Within PBE+U, Na<sub>2</sub>BaV<sub>2</sub>O<sub>7</sub> in Cmcm is found to have a lattice constant a of 19.34 Å, a b lattice parameter of 5.538 Å and a lattice parameter c of 5.555 Å. Ti<sub>2</sub>TaMo<sub>3</sub> in Cmmm was studied in WC, where its density of states within about 0.2 eV of the Fermi energy equals 1.083 states/eV per atom. Within HSE03, Hf2TiS6 in C2/m is found to have a calculated lowest direct band-gap energy E<sub>dir</sub> of 1.045 eV. MnFe<sub>2</sub>Ni<sub>3</sub> in P4/mmm (-1% biaxial strain in the (001) plane) was studied in rSCAN, where its net magnetization equals 1.8 Bohr magnetons per atom. CaMgNCl in I-4m2 was studied in DFT-r2SCAN (remark: doubtful), where its m<sub>h</sub>* (harmonic average over directions) equals 3.004 m0. Within DFT-PBEsol, LaTiSc2O6 in P-3m1 is found to have a mass density of 4.713 g cm⁻³, an average nearest-neighbor distance of 2.082 Å, a lattice constant a of 3.572 Å, a lattice parameter c of 11.88 Å and a mean bond length between the Ti site and its 6 nearest neighbours of 2.180 Å. InAlO<sub>3</sub> in P6<sub>3</sub>/mmc (+1% uniaxial strain along [0001], other dimensions held) was studied in PET-OMat-S (machine-learned potential) (remark: without LO-TO splitting), where its highest-frequency Γ mode without LO–TO splitting equals 723 cm-1. InBNAs in P-6m2 was studied in RPBE+D3, where its m<sub>e</sub>* equals 0.19 m0.